The (0 1 0) facet of B<sub>5</sub>P<sub>2</sub>AsSb<sub>2</sub> (Imm2) (6.8 Å thick film) was studied in HISS, where its ionization energy equals 5.53 eV.
Ca2LaBiO6 (R-3) was studied in SevenNet-l3i5 (machine-learned potential), where its bulk modulus equals 99 GPa.
Within r2SCAN+SOC, TaZn<sub>2</sub> (P6<sub>3</sub>/mmc) (remark: doubtful: the average over energy may be far from the value at the Fermi level itself, and can even change the other way) is found to have a density of states within about 0.4 eV of the Fermi level of 0.533 states/eV per atom.
The (0 0 1) facet of LaGa<sub>3</sub> (C2/m) (6.9 Å thick film) was studied in HSEsol (remark: doubtful: it includes the strain energy of another functional's geometry), where its surface energy equals 1.21 J/m2.
The (1 0 0) facet of FrLiHgSe<sub>2</sub> (I-4m2) (4.4 Å thick film) was studied in HSE03, where its calculated band gap equals 2.32 eV.
Within DFT (PBEsol), the (0001) facet of Pd<sub>3</sub>Se<sub>2</sub> (R32) (7.8 Å thick film) is found to have a density of states within about 0.2 eV of the Fermi level of 0.961 states/eV per atom.
A (10-10) film of SrLaIn (thickness ≈ 10 Å) was studied in LDA+U, where its calculated band gap equals 0.00 eV.
Within DFT (r2SCAN), BaAu<sub>6</sub>Ge (R-3m) is found to have a volume of 22.8 Å³/atom.
Within hybrid DFT (HSE06), the (0 0 1) facet of Mo<sub>5</sub>Al<sub>3</sub> (I4/mcm) (6.6 Å thick film) is found to have a density of states within about 0.2 eV of the Fermi level of 0.538 states/eV per atom.
The (11-20) facet of Sc<sub>2</sub>Au<sub>4</sub>ZnGa (R-3m) (9.2 Å thick film) was studied in DFT (PBEsol), where its work function equals 4.26 eV.
Ni<sub>6</sub>In<sub>2</sub>Sn<sub>3</sub>Sb (Pmm2) was studied in PET-OMat-S (machine-learned potential), where its volume equals 17.5 Å³/atom.
TiIrPt (P6<sub>3</sub>/mmc) was studied in DFT (PBEsol), where its lowest optical phonon at the zone centre (negative if imaginary) equals 77.00 cm⁻¹.